When InAlAs$_2$ in R3m is calculated with DFT-HSE06, the theoretical lowest direct bandgap is 1.32 eV, the density is 4.74 g/cc and the signed distance to the hull of all other phases (positive above) is 27 meV/atom.
When TlNbI$_3$Br$_2$Cl in P1 is calculated with r2SCAN+rVV10, the density is 4.94 g/cc, the signed distance to the hull of all other phases (positive above) is 33 meV/atom and the cohesive energy per atom is 3.07 eV per atom.